* HfMo2 (space group Fd-3m), r2SCAN structure: HSE06 + Boltzmann transport with a constant mean free path (remark: not checked against measurements) transverse orbital magnetoresistance Δρ/ρ (averaged over three axes, with field times mean free path at 100 T nm) 0.53 %, transverse orbital magnetoresistance Δρ/ρ (averaged over three axes, with field times mean free path at 1000 T nm) 24 %, longitudinal orbital magnetoresistance Δρ/ρ (averaged over three axes, with field times mean free path at 100 T nm) 0.10 %, longitudinal orbital magnetoresistance Δρ/ρ (averaged over three axes, with field times mean free path at 1000 T nm) 3.5 %
* InGaZnO4 quenched into the amorphous state at 270 K ps⁻¹, O atom (neighbours Ga at 1.84 Å (which has 4 O), In at 2.15 Å (6 O), In at 2.18 Å (4 O); 3.61 Å from the defect) at an O vacancy holding one H (charge -1; as H on metal; the missing O was bonded to 2 In and 1 Ga; nearest metals In at 1.8 Å, Ga at 2.1 Å, In at 2.4 Å, In at 3.5 Å and Ga at 3.5 Å): DFT (r2SCAN) (remark: not checked against measurements; a learned potential made the glass; it may ionize in a larger cell; metals trap two of the electrons, and in HSE06 such forms are almost never as stable as charge +1; without the cell's charged background, about 0.2 eV higher per unit of positive charge; with the core hole its sign may differ) initial-state O 1s binding-energy shift (relative to its element's mean in the defect-free film) -0.48 eV, initial-state O 1s binding-energy shift (relative to the same atom without the defect) -0.69 eV